According to DFT (r2SCAN), CsC2AsH6Se2 (#15) has a highest phonon frequency of 3133 cm-1.